{"compound": "rutile-structured TiO2 with 1 yttrium substituted for titanium and 1 interstitially incorporated lithium per 8 formula units", "system": "lowest in energy of the arrangements tried, relaxed to σij = 0, P1 space group, indexed on the ideal rutile cell with a ≤ b", "method": "r2SCAN+rVV10", "remark": "not checked against measurements; undoped rutile TiO2 comes out much too soft; includes local shifts around the defects", "site-averaged Ti polar displacement δa [angstrom]": 0.041, "avg. Ti polar shift ∥ b [angstrom]": 0.057, "average polar displacement of Ti along c [angstrom]": 0.020}
{"compound": "Si2=N• dangling bond near the Si2N2O/Si(001) interface", "system": "0.9 Å into the amorphous Si2N2O from interface 1, total charge +1, reaction: N-H + H in a bond of the channel → bare N + H2", "method": "r2SCAN + transition-state theory with a kT/h prefactor", "remark": "one path at one site in one model; a route with other bond changes is lower; an end point may not be fully relaxed; more than one step, with one saddle converged; not checked against measurements", "common logarithm of the forward rate coefficient in s⁻¹, with zero-point correction, at 125 °C": -7.4, "common logarithm of the forward rate coefficient in s⁻¹, with zero-point correction, at 400 °C": 1.1, "log10 of the backward rate constant in s⁻¹, including ZPE correction, at 125 °C": -2.2, "log10 of the backward rate constant in s⁻¹, including ZPE correction, at 400 °C": 4.2}